First-principles data

| crystal | method | remark | n-type Schottky barrier [eV] | p-type Schottky barrier [eV] |
|---|---|---|---|---|
| AlGaN2 (000-1)/V interface | r²SCAN with HSE06 band edges | this method failed its lab check | 1.55 | 2.63 |
| NdPt2 (111)/La2SiO5 (010) interface | r²SCAN+rVV10 with HSE06 band edges | this method failed a lab check: a barrier's change between two metals on one substrate; 4f levels left out | 2.25 | 4.00 |